DFT results

B2 adsorbed on Si-terminated NbSi2(10-12) by optB88-vdW//rev-vdW-DF2 (remark: the same calculation in rev-vdW-DF2 missed its lab check) => formation energy referenced to gas-phase BH3 and H2 -1.36 eV
gadolinium-doped wurtzite AlN (33.3% of cation sites), (0001) film, +1% biaxial strain, one Al32Gd16N48 SQS, single-domain by DFT (LDA) (remark: the same calculation in r2SCAN+rVV10 missed its lab check) => d33,f along the film normal 10.04 pm/V
wurtzite GaN with Sc on 16.7% of the cation sites, (0001) film at -2% biaxial strain, one quasi-random Ga40Sc8N48 cell, single domain by DFT (r2SCAN) (remark: not checked against measurements) => piezoelectric stress coefficient e33 0.71 C m⁻², piezoelectric stress coefficient e31 -0.60 C m⁻², piezoelectric stress coefficient e15 -0.39 C m⁻², piezoelectric stress constant e31,f of a clamped thin film -0.84 C m⁻²
a-InGaZnO (In:Ga:Zn = 2:1:3), In atom (neighbours O at 2.14, 2.19, 2.21 and 2.27 Å; H at 1.84 Å; nearest metal Ga at 3.13 Å; 1.84 Å from the defect) at an O vacancy holding one H (charge +1; as H on metal; the missing O was bonded to 2 In, 1 Ga and 1 Zn; nearest metals In at 2.1 Å, In at 2.3 Å, Ga at 2.3 Å, Zn at 3.0 Å and Zn at 3.4 Å) by HSE06 on r2SCAN geometries (remark: such values missed their lab check, which had only other elements; a learned potential made the glass) => QCC C_Q for In-115 271 MHz, EFG asymmetry parameter η 0.41